Relaxed structures from a DFT study of C on O's site next to Hf on Ga's site in Ga2O3 (C2/m)

They can include metastable forms and reference structures, such as a clean host or a free molecule. Learned potentials proposed many of the starting structures, and made any amorphous part.

A periodic cell (CGa67HfO101, charge -1), relaxed in r2SCAN:
170
Lattice="-3.3555 -4.5596 -11.2827 -1.3864 -12.1589 5.6413 -10.8701 6.0794 -5.6413" pbc="T T T"
Ga -13.469 1.551 -15.252
O -13.022 -4.565 -13.492
O -13.031 -1.531 -13.461
O -13.044 1.52 -13.463
Ga -10.223 0.026 -12.951
Ga -10.139 -3.039 -12.936
O -9.229 -1.475 -12.665
O -9.127 -4.552 -12.645
Ga -13.376 -6.083 -12.338
Ga -13.375 -3.056 -12.321
Ga -13.407 0 -12.315
C -5.436 -4.497 -11.662
O -11.489 -6.065 -11.641
O -11.495 -3.04 -11.637
O -11.534 0.015 -11.623
O -13.559 -7.575 -10.931
O -13.553 -4.555 -10.926
O -7.518 -2.847 -10.911
O -13.572 -1.519 -10.912
O -7.565 -6.307 -10.833
Ga -5.542 -3.014 -10.369
Ga -11.699 -10.639 -10.239
Ga -11.717 -7.606 -10.23
Hf -5.611 -5.97 -10.17
Ga -11.677 -4.549 -10.238
Ga -11.695 -1.507 -10.221
Ga -11.7 1.528 -10.218
O -9.846 -7.645 -9.871
O -9.782 -4.541 -9.892
O -9.815 -1.492 -9.87
O -9.79 1.526 -9.896
O -3.563 -6.093 -9.834
Ga -8.79 -9.125 -9.616
Ga -8.892 -6.108 -9.587
Ga -8.788 -3.008 -9.617
Ga -8.787 0.008 -9.628
O -12.076 -12.154 -9.085
O -12.097 -9.128 -9.072
O -12.035 -6.069 -9.08
O -12.05 -3.033 -9.072
O -5.861 -1.521 -9.123
O -12.067 0.012 -9.06
O -12.048 3.043 -9.065
O -5.893 -7.748 -8.999
O -6.03 -4.495 -8.884
O -8.351 -12.121 -7.855
O -8.306 -0.005 -7.855
O -8.339 -9.11 -7.841
O -8.348 -6.089 -7.834
O -8.351 -3.036 -7.833
Ga -5.421 -10.664 -7.298
Ga -11.594 -9.106 -7.308
Ga -11.58 -6.07 -7.306
Ga -11.564 -3.031 -7.304
Ga -5.442 -1.53 -7.346
Ga -11.569 0.009 -7.297
Ga -11.564 3.056 -7.291
Ga -5.421 -7.653 -7.243
Ga -5.423 -4.544 -7.176
O -10.52 4.546 -7.067
O -4.41 -12.171 -7.031
O -10.605 -10.622 -7.02
O -4.41 -9.157 -6.979
O -10.595 -7.594 -7.018
O -4.447 -6.099 -7.013
O -10.581 -4.556 -7.017
O -4.428 -3.024 -6.982
O -10.578 -1.51 -7.005
O -10.568 1.523 -7.017
Ga -8.699 -13.637 -6.684
Ga -8.684 -10.623 -6.686
Ga -8.683 -7.6 -6.675
Ga -8.674 -4.56 -6.687
Ga -2.526 -3.026 -6.684
Ga -8.662 -1.52 -6.689
Ga -8.658 1.513 -6.699
O -6.772 -13.552 -6.05
O -6.769 -10.608 -6.01
O -12.912 -9.113 -5.985
O -6.781 -7.602 -5.981
O -12.908 -6.07 -6.012
O -6.769 -1.531 -6.019
O -6.771 1.505 -6.009
O -6.801 -4.572 -5.95
O -8.846 -12.096 -5.287
O -8.839 -9.112 -5.284
O -8.842 -6.089 -5.279
O -2.718 -4.559 -5.268
O -8.828 -3.035 -5.274
O -2.704 -1.516 -5.287
O -8.82 -0.011 -5.284
O -8.819 3.012 -5.287
Ga -6.929 -12.148 -4.623
Ga -6.942 -9.122 -4.598
Ga -13.072 -7.597 -4.582
Ga -6.964 -6.088 -4.571
Ga -6.961 -3.046 -4.574
Ga -6.935 -0.004 -4.605
Ga -6.956 3.041 -4.597
O -5.011 -12.139 -4.277
O -5.029 -9.112 -4.263
O -11.155 -7.61 -4.281
O -5.042 -6.086 -4.266
O -11.144 -4.558 -4.286
O -5.055 -3.073 -4.29
O -11.149 -1.532 -4.262
O -5.029 -0.003 -4.303
O -11.136 1.505 -4.256
O -4.985 -15.175 -4.207
Ga -4.018 -13.654 -3.971
Ga -4.024 -10.625 -3.988
Ga -10.169 -9.124 -3.976
Ga -4.038 -7.596 -3.968
Ga -10.18 -6.086 -3.975
Ga -4.045 -4.57 -3.957
Ga -10.158 -3.048 -3.967
Ga -4.067 -1.546 -4.02
Ga -10.153 -0.019 -3.976
Ga -10.113 3.005 -3.953
O -7.289 -10.641 -3.45
O -7.301 -7.613 -3.431
O -7.317 -4.572 -3.421
O -7.261 -1.513 -3.429
O -7.271 1.514 -3.431
O -3.674 1.642 -2.3
O -3.541 -13.662 -2.198
O -3.559 -10.634 -2.217
O -9.663 -9.138 -2.215
O -3.574 -7.602 -2.197
O -9.654 -6.086 -2.222
O -3.596 -4.586 -2.188
O -9.635 -3.032 -2.213
O -3.662 -1.592 -2.248
Ga -6.829 -10.654 -1.679
Ga -6.836 -7.621 -1.659
Ga -6.85 -4.583 -1.654
Ga -6.778 -1.51 -1.65
O -5.83 -12.169 -1.397
O -5.832 -9.135 -1.395
O -5.85 -6.101 -1.373
O -11.882 -4.538 -1.438
O -5.864 -3.074 -1.368
Ga -3.815 0.062 -1.211
Ga -3.92 -12.154 -1.054
Ga -3.921 -9.127 -1.053
Ga -10.042 -7.604 -1.072
Ga -10.031 -4.561 -1.07
Ga -3.938 -6.098 -1.026
Ga -3.958 -3.067 -1.034
O -2.032 -9.121 -0.361
O -8.174 -7.607 -0.364
O -2.037 -3.117 -0.358
O -2.03 -6.105 -0.348
O -8.175 -4.572 -0.348
O -4.094 -10.636 0.33
O -10.211 -6.084 0.339
O -4.097 -7.616 0.362
O -4.1 -4.622 0.372
Ga -2.192 -10.65 1.046
Ga -2.194 -7.628 1.048
Ga -2.191 -4.618 1.052
O -6.447 -9.083 1.307
O -6.443 -6.076 1.373
Ga -5.466 -10.609 1.583
Ga -5.44 -7.589 1.659
O -2.499 -12.16 2.175
O -2.542 -9.135 2.198
O -2.537 -6.126 2.215
Ga -2.098 -12.141 4
Ga -2.062 -9.136 3.973
